C$_{28}$H$_{32}$ZnO$_9$ (C2); HSE06+D3; mean distance from the Zn site to its 12 nearest neighbours 2.418 Å